Computed values

| formula | symmetry | case | functional | remark | result |
|---|---|---|---|---|---|
| polar orthorhombic (Pca21) ZrO2 with Gd on 12.5% of the cation sites and F on 6.25% of the anion sites | - | stress-free, one quasi-random Zr28Gd4O60F4 cell | r2SCAN+rVV10 | - | crystallographic density 6.268 g/cm3; effective polar-mode frequency 294 cm⁻¹ |
| wurtzite AlN:La with 16.7% cation substitution and La columns running along the c axis | - | stress-free, Al40La8N48 cell | r2SCAN+rVV10 | - | crystallographic density 4.194 g/cm3; effective polar phonon frequency perpendicular to c 512 cm⁻¹; effective polar phonon frequency for E ∥ c 495 cm⁻¹ |
| solid Hf(C5Me5)(CH6B)3 (CH6B has SMILES [BH3-]C) | - | molecular crystal, space group P43, 4 formula units per primitive cell, hypothetical packing copied from the Zr analogue | rev-vdW-DF2 | - | dens. 1.562 g/cm3; lattice constant a 7.770 Å; lattice constant c 28.203 Å |
| Sr-doped polar orthorhombic ZrO2 (Pca2₁) with Sr on 3.12% of cation sites and charge-compensating vacancies on 1.56% of O sites | - | (111) film at -2% biaxial strain, one quasi-random Zr31SrO63 cell | r2SCAN+rVV10 | - | crystallographic density 6.102 g/cm3; effective polar-mode frequency 312 cm⁻¹ |
| structurally amorphous Ti80Si20 | - | melt-quenched | DFT-PBEsol | a learned potential made the glass | mass-to-volume ratio m/V 4.57 g/cm3 |
| Ca-doped polar orthorhombic Hf0.5Zr0.5O2 (Pca2₁) with Ca on 6.25% of cation sites and charge-compensating vacancies on 3.12% of O sites | - | (111) film at -2% biaxial strain, one quasi-random Hf15Zr15Ca2O62 cell | r2SCAN+rVV10 | - | crystallographic density 8.018 g/cm3; effective polar-mode frequency 307 cm⁻¹ |
| P21/c ZrO2 co-doped with 12.5% Nb on the cation sublattice and 6.25% N on the anion sublattice | - | stress-free, one quasi-random Zr28Nb4O60N4 cell | r2SCAN+rVV10 | - | crystallographic density 5.890 g/cm3; effective polar-mode frequency 346 cm⁻¹ |
| solid Sn(C5H8NS2)(Me)2Cl (C5H8NS2 has SMILES S=C([S-])N1CCCC1) | - | molecular crystal, space group P-1, 2 formula units per primitive cell | rev-vdW-DF2 | - | dens. 1.881 g/cm3; lowest non-acoustic phonon frequency at the Gamma point 38 cm⁻¹ |
| tetragonal (P42/nmc) ZrO2 with Sr on 6.25% of the cation sites and compensating vacancies on 3.12% of the O sites | - | stress-free, one quasi-random Zr30Sr2O62 cell | r2SCAN+rVV10 | - | crystallographic density 5.972 g/cm3; effective polar-mode frequency 200 cm⁻¹ |
| Hf0.5Zr0.5O2:Tm (18.8 cat%) in the monoclinic P21/c phase with compensating V_O on 4.69% of sites | - | stress-free, one quasi-random Hf13Zr13Tm6O61 cell | r2SCAN+rVV10 | - | crystallographic density 8.043 g/cm3; effective polar-mode frequency 338 cm⁻¹ |
| structurally amorphous Al3Ta | - | melt-quenched | DFT-PBEsol | a learned potential made the glass | mass-to-volume ratio m/V 6.56 g/cm3; volume change from the I4/mmm crystal with as many atoms (uncertain by 0.5 points or more) 6.4 % |
| wurtzite-type GaN with zinc substituted on 8.33% and zirconium on 8.33% of the cation sites | - | stress-free, one quasi-random Ga40Zn4Zr4N48 cell | r2SCAN+rVV10 | - | crystallographic density 6.051 g/cm3; effective polar phonon frequency perpendicular to c 535 cm⁻¹; effective polar phonon frequency for E ∥ c 466 cm⁻¹ |
| solid Os(C6H8)(C6H6) (C6H8 has SMILES C1=CCCC=C1) | - | molecular crystal, space group P212121, 4 formula units per primitive cell, hypothetical packing copied from the Ru analogue | rev-vdW-DF2 | - | dens. 2.506 g/cm3; min(a, b, c) 5.883 Å; median(a, b, c) 7.939 Å; length of the longest crystallographic axis 19.773 Å |
| P21/c phase of HfO2 | - | clamped to the polar phase's (001) plane at +3% biaxial strain, in its own lowest orientation | r2SCAN+rVV10 | - | crystallographic density 10.034 g/cm3; effective polar-mode frequency 338 cm⁻¹ |
| wurtzite ZnO doped with 16.7% Mg on the cation sites | - | (0001) film at +3% biaxial strain, one quasi-random Zn40Mg8O48 cell | r2SCAN+rVV10 | - | crystallographic density 5.170 g/cm3; effective polar phonon frequency perpendicular to c 402 cm⁻¹; effective polar phonon frequency for E ∥ c 353 cm⁻¹ |
| HfO2:Fe (18.8 cat%) in the monoclinic P21/c phase with compensating V_O on 4.69% of sites | - | stress-free, one quasi-random Hf26Fe6O61 cell | r2SCAN+rVV10 | an electronic state is unsure | crystallographic density 9.148 g/cm3; effective polar-mode frequency 337 cm⁻¹ |
| hafnium(III) nitride (HfN) | Fm-3m, no. 225 | Mo randomly substituted for Hf, 2.9 per 100 lattice sites, or 6% of the Hf sites | DFT-PBEsol | - | volumetric mass density 13.9 g/cm3; relative volume difference from the pristine crystal with the same number of sites (uncertain by 0.5 percentage points or more) -0.6 % |
| Ru2Al3 | I4/mmm, no. 139 | anti-site disordering, long-range order parameter 0.75, where 1 is ordered and 0 random | DFT-PBEsol | - | volumetric mass density 6.84 g/cm3; relative volume difference from the pristine crystal with the same number of sites (uncertain by 0.5 percentage points or more) 2.0 % |
| titanium trialuminide (Al3Ti) | I4/mmm, no. 139 | Ti randomly substituted for Al, D022 structure, 12.0 per 100 lattice sites, or 16% of the Al sites | DFT-PBEsol | - | volumetric mass density 3.64 g/cm3; relative volume difference from the pristine crystal with the same number of sites (uncertain by 0.5 percentage points or more) 1.6 % |
| polar orthorhombic (Pca21) HfO2 with La on 6.25% of the cation sites, Sc on 6.25% of the cation sites and compensating vacancies on 3.12% of the O sites | - | stress-free, one quasi-random Hf28La2Sc2O62 cell | r2SCAN+rVV10 | - | crystallographic density 9.800 g/cm3; effective polar-mode frequency 296 cm⁻¹ |
| wurtzite AlN with Mg on 8.33% of the cation sites and O on 8.33% of the anion sites | - | stress-free, one quasi-random Al44Mg4N44O4 cell | r2SCAN+rVV10 | - | crystallographic density 3.240 g/cm3; effective polar phonon frequency perpendicular to c 662 cm⁻¹; effective polar phonon frequency for E ∥ c 593 cm⁻¹ |
| gold dialuminide (AuAl2) | Fm-3m, no. 225 | Au randomly substituted for Al, 5.8 per 100 lattice sites, or 9% of the Al sites | DFT-PBEsol | - | volumetric mass density 8.54 g/cm3; relative volume difference from the pristine crystal with the same number of sites (uncertain by 0.5 percentage points or more) 1.0 % |
| RuAl | Pm-3m | antisite disorder, long-range order parameter 0.51, where 1 is ordered and 0 random | DFT-PBEsol | - | volumetric mass density 7.80 g/cm3; relative volume difference from the pristine crystal with the same number of sites (uncertain by 0.5 percentage points or more) 3.4 % |
| solid Zr(C6H8B)(C7H7) (C6H8B has SMILES CB1C=C[CH-]C=C1, C7H7 has SMILES C1=CC=C[CH-]C=C1) | - | molecular crystal, space group Pbca, 8 formula units per primitive cell | rev-vdW-DF2 | - | dens. 1.656 g/cm3; min(a, b, c) 8.116 Å; median(a, b, c) 12.345 Å; length of the longest crystallographic axis 21.888 Å |